At the r²SCAN level, TaNb6Pd (Pm-3) shows an interband ε2 (0.5 eV) of 148, an interband ε2 (0.75 eV) of 86, an interband ε2 (1 eV) of 78, an interband ε2 (1.25 eV) of 46, an interband ε2 (1.5 eV) of 36 and an interband ε2 (2 eV) of 32.
At the r2SCAN+U level, MgInMoO4 (Imma) shows a quadrupole coupling size (In) of 50.2 MHz, a highest NQR line (In) of 8.29 MHz, a field gradient Vzz (Mo) of 1.40 ×10²¹ V/m², a field gradient's asymmetry (Mo) of 0.40, a quadrupole coupling size (Mo) of 0.744 MHz and a highest NQR line (Mo) of 0.217 MHz.
At the r²SCAN level, NbWFe4 (F-43m) shows a reflectance (450 nm) of 58 %, a reflectance (550 nm) of 60 %, a reflectance (633 nm) of 60 % and a reflectance (650 nm) of 59 %.
At the r2SCAN shifted to the HSE06 gap level, trigonal silver fulminate (AgCNO) (R-3, No. 148) shows a refractive index at 589 nm (across c) of 1.82 and a refractive index at 589 nm (along c) of 2.36.
At the r2SCAN+rVV10 level, NaGaPo₂ (I4/mcm, No. 140) shows an interband onset of 1.34 eV, a sunlight absorbed by an opaque piece of 61 %, a daylight through a 10 nm film of 28 %, a width of hyperbolic range of 0.00 eV and a mean interband ε2 from 800 to 2500 nm of 0.80.
According to r2SCAN+rVV10, C40H24N6O8Zn2 (P-1) has an energy above hull of 209 meV/atom, a cohesive energy of 5.44 eV/atom and a density of 1.82 g/cm³.
According to r2SCAN+rVV10, C₁₇H₁₄O (P-1, No. 2) has a hole mass (at 6° from the normal to the ab plane) of 15 m_e, a hole mass (at 19° from b) of 20 m_e and a hole mass (at 21° from [1−10]) of 44 m_e.
According to r²SCAN, Ni₁₅Cu₄Ge (P4/mmm, No. 123) has a magnetisation of 0.41 T and a spin polarisation at Fermi level of -54 %.
According to HSE06, Ag₂ZrSe₂S (C2/m, No. 12) has a theoretical least direct gap of 1.50 eV and a theoretical band gap with spin-orbit coupling of 1.50 eV.
According to r²SCAN, Ba₃MgAg₂ (P4/mmm, No. 123) has an absorption of a small sphere in water (400 to 700 nm) of 24 μm²/μm³ and an absorption of a small sphere in water (700 to 1350 nm) of 16 μm²/μm³.
At the r²SCAN level, Hf₂ZrCoCu₂Al₃ (Amm2, No. 38) shows an interband ε2 (0.5 eV) of 60, an interband ε2 (0.75 eV) of 38, an interband ε2 (1 eV) of 35, an interband ε2 (1.25 eV) of 26, an interband ε2 (1.5 eV) of 24 and an interband ε2 (2 eV) of 20.
At the r2SCAN+rVV10 level, Cs₂AgNp₃S₈ (P1, No. 1) shows a site moments (Ag) of -0.06 μB.
According to r2SCAN+rVV10, C₉H₇FO₂S (P-1, No. 2) has an electron mass (at 12° from [011]) of 3.1 m_e, an electron mass (at 10° from [101]) of 11 m_e and an electron mass (along [110]) of 16 m_e.
At the r2SCAN+rVV10 level, Na3Sm2DySe6 (C2/m) shows a hole mass (along a) of 0.74 m_e, a hole mass (along b) of 0.75 m_e and a hole mass (normal to the ab plane) of 1.6 m_e.
According to r²SCAN, AgIn₈Bi₂ (C2/m, No. 12) has a states at the Fermi level of 0.43 per eV per atom.
At the HSE06 level, Fr2PoO3 (P-3) shows a theoretical band gap of 4.37 eV.
According to r²SCAN, LaScZnGa (F-43m, No. 216) has an absorption of a small sphere in water (400 to 700 nm) of 14 μm²/μm³ and an absorption of a small sphere in water (700 to 1350 nm) of 4.2 μm²/μm³.
At the r²SCAN level, Mg2AuGe (Pmmn) shows a states at Fermi level with spin-orbit coupling of 0.25 per eV per atom.
According to r²SCAN, YPd4In6 (I-42m) has a nearest neighbours (Pd–In) of 2.64 Å and a nearest neighbours (Y–Pd) of 3.22 Å.
At the r2SCAN+rVV10 level, C₂H₇BaO₈P (P2₁/c, No. 14) shows a distance to the next valence band of 0.00 eV.
According to r2SCAN+U, FeTa₃(PO₄)₆ (R3, No. 146) has a mean Bader charge (Fe) of 2.14 e, a mean Bader charge (Ta) of 3.18 e, a mean Bader charge (P) of 3.92 e and a mean Bader charge (O) of -1.47 e.
According to r2SCAN+U+rVV10, KCoMoCl6 (C2) has a field gradient Vzz (K) of -1.26 ×10²¹ V/m², a field gradient's asymmetry (K) of 0.01, a quadrupole coupling size (K) of 1.84 MHz, a highest NQR line (K) of 0.922 MHz, a field gradient Vzz (Co) of 8.30 ×10²¹ V/m² and a field gradient's asymmetry (Co) of 0.07.
According to r²SCAN, BaSr3Cu (Pm-3m) has an absorption of a small sphere in water (400 to 700 nm) of 50 μm²/μm³ and an absorption of a small sphere in water (700 to 1350 nm) of 8.5 μm²/μm³.
At the r²SCAN level, Sc₅CoIn₄ (P4/mmm, No. 123) shows a states at the Fermi level of 0.43 per eV per atom.